First-principles data

Task: estimate the HSE06-D3(BJ)//r2SCAN+rVV10 result for the reaction O-[C3H9Si]* + MoCl5 → O-MoCl4* + [C3H9Si]Cl at a full inhibitor layer of (dimethylamino)trimethylsilane (bound by SiMe3(NMe2) + H* → SiC3H9* + C2H7N; 3.1 per nm²), less one molecule per cell, on OH-covered m-HfO₂(1̄11) (terminal hydroxyls: 2.3 nm⁻², bridging hydroxyls: 2.3 nm⁻²) (A = 1.31 nm² per cell) (remark: not checked against measurements; other bonds change too; the reference layer relaxed to a lower form).
Answer: E_TS − E(separated reactants) -0.85 eV, E_a from the adsorbed state 0.80 eV, reaction energy to the adsorbed products, relative to the separated reactants -2.67 eV and ΔE_r for non-interacting reactants going to non-interacting products -2.23 eV